With DFT (r2SCAN), we obtain for LuZrGa4 (space group Imm2) an E<sub>form</sub> of -0.63 eV atom⁻¹.